Formula	Space group	Theory	Remark	Energy of mixing ΔE_mix (reference states: CsCrTe2 and KCrTe2, both in space group R-3m) [meV/atom]
Cr3KCs2Te6	C2/m	vdW-DF-cx	doubtful: it includes the strain energy of another functional's geometry	7.682